First-principles data

We ran r2SCAN, of the electrons alone on TlHgBr₃ (Pnma) and found that its birefringence is 0.133 and its RI is 2.245.
When ScI3Cl2 (C2/m) is calculated with r2SCAN, of the electrons alone, at long wavelengths, the birefringence is 0.767 and the RI is 2.276.
When KTlO (R3m) is calculated with r2SCAN, of the electrons alone, at long wavelengths, the birefringence is 0.382 and the RI is 2.265.
We ran r2SCAN, of the electrons alone, at long wavelengths on Rb₂HgTe₂ (Ibam) and found that its birefringence is 0.351 and its RI is 2.233.
When B₂SO₆ (Ibam) is calculated with r2SCAN, of the electrons alone, at long wavelengths, the birefringence is 0.072 and the RI is 1.656.
We ran r2SCAN, of the electrons alone, at long wavelengths on Cs₄MgGe₃Cl₁₂ (R3m) and found that its birefringence is 0.020 and its RI is 1.929.
We ran r2SCAN, of the electrons alone, at long wavelengths on BaCd₂I₂Br₄ (I4/mmm) and found that its birefringence is 0.041 and its RI is 2.076.
When alpha-LaB₃O₆ is calculated with r2SCAN, of the electrons alone, at long wavelengths, the birefringence is 0.102 and the RI is 1.781. Experiment gives LaB3O6 (C2/c) a refractive index of 1.662 (monoclinic, single crystal, at 589 nm, least principal value).
When LiPbInSe₃ (Cmcm) is calculated with r2SCAN, of the electrons alone, at long wavelengths, the birefringence is 0.133 and the RI is 3.311.
When NaSn₄(PO₄)₃ (R3c) is calculated with r2SCAN, of the electrons alone, at long wavelengths, the birefringence is 0.001 and the RI is 1.885.
We ran r2SCAN, of the electrons alone, at long wavelengths on CsHfF₅ (P4/m) and found that its birefringence is 0.005 and its RI is 1.439.
We ran r2SCAN, of the electrons alone, at long wavelengths on LuTeI (Cmcm) and found that its birefringence is 0.503 and its RI is 2.357.
We ran r2SCAN, of the electrons alone, at long wavelengths on K₂TiO₃ (Pna2₁) and found that its birefringence is 0.009 and its RI is 1.674.
When PON (Cc) is calculated with HSE06, of the electrons alone, at long wavelengths, the birefringence is 0.170 and the RI is 1.706.
When TaO₂(ClO₂) (P2₁) is calculated with r2SCAN, of the electrons alone, at long wavelengths, the birefringence is 0.524 and the RI is 2.019.
We ran r2SCAN, of the electrons alone, at long wavelengths on AgSbS₂ (R3̄m) and found that its birefringence is 0.690 and its RI is 4.301. When AgSbS2 (miargyrite, C2/c) is measured, the size of the birefringence is 0.45 (at 589 nm).
We ran r2SCAN, of the electrons alone, at long wavelengths on K₂TlCl₃ (C2/m) and found that its birefringence is 0.061 and its RI is 1.804.
We ran r2SCAN, of the electrons alone, at long wavelengths on half-Heusler LiMgBi and found that its birefringence is 0.000 and its RI is 3.120.
When HfTe₆Cl₆ (Pbcm) is calculated with r2SCAN, of the electrons alone, at long wavelengths, the birefringence is 0.822 and the RI is 2.685.
We ran r2SCAN, of the electrons alone, at long wavelengths on YB3O6 (C2/c) and found that its birefringence is 0.081 and its RI is 1.772.
We ran r2SCAN, of the electrons alone, at long wavelengths on Zr₇O₉F₁₀ (Pbam) and found that its birefringence is 0.191 and its RI is 1.870.
We ran r2SCAN, of the electrons alone, at long wavelengths on KB3O5 (Cm) and found that its birefringence is 0.070 and its RI is 1.451.
We ran r2SCAN, of the electrons alone on Sr₂(CN₂)F₂ (P3̄m1) and found that its birefringence is 0.182 and its RI is 1.600.
We ran r2SCAN, of the electrons alone on SbSeI (Pmn2₁) and found that its birefringence is 2.452 and its RI is 3.897.
When KNaBe₂F₆ (Cm) is calculated with r2SCAN, of the electrons alone, at long wavelengths, the birefringence is 0.007 and the RI is 1.338.
We ran HSE06, of the electrons alone, at long wavelengths on Zn₃WO₆ (R3̄) and found that its birefringence is 0.022 and its RI is 2.139.
When PbLa₂S₄ (P4̄) is calculated with r2SCAN, of the electrons alone, at long wavelengths, the birefringence is 0.043 and the RI is 2.927.
We ran r2SCAN, of the electrons alone on Ga₂S₃ (R3m) and found that its birefringence is 0.200 and its RI is 2.508. In experiments on Ga2S3 (β, monoclinic, Cc), the size of the birefringence is 0.0239 (single crystal).
When RbTaOCl4 (Pmn21) is calculated with r2SCAN, of the electrons alone, at long wavelengths, the birefringence is 0.053 and the RI is 1.835.
When K₂CuSb (Cmcm) is calculated with r2SCAN, of the electrons alone, at long wavelengths, the birefringence is 0.490 and the RI is 2.501.
When RaPbF₄ (Cm) is calculated with HSE06, of the electrons alone, at long wavelengths, the birefringence is 0.010 and the RI is 1.601.
We ran HSE06, of the electrons alone, at long wavelengths on AlGeP (Imm2) and found that its birefringence is 0.119 and its RI is 3.130.